At the r2SCAN+rVV10 level, the reaction N-H* + B2H6 → N-B2H5* + H2 on amorphous Si₂N₂O (1.7 NH₂/nm², 3.4 OH/nm², 3.4 NH/nm²) (1.18 nm² of surface per supercell) (remark: its edge-sharing tetrahedra may be unusually reactive; one patch of a glass that a learned potential made; other bonds change too; the slab has a lower form) shows a length of the new B-N bond in the product of 1.43 Å.
At the r2SCAN+rVV10 level, the reaction N-H* + HBpin → N-B(pin)* + H2 (HBpin = pinacolborane) on amorphous Si₃N₄ with 4.3×10¹⁴ cm⁻² NH₂ and 4.3×10¹⁴ cm⁻² NH (1.16 nm² of surface per supercell) (remark: its edge-sharing tetrahedra may be unusually reactive; one patch of a glass that a learned potential made; the slab has a lower form) shows a length of the new B-N bond in the product of 1.40 Å.